At the r2SCAN level, SnCdCs2O4 in I-4, tetragonal shows an E_f of -1.6 eV atom⁻¹. At the r2SCAN level, potassium pentafluoroaluminate in Cmcm, orthorhombic shows an E_f of -3.5 eV atom⁻¹.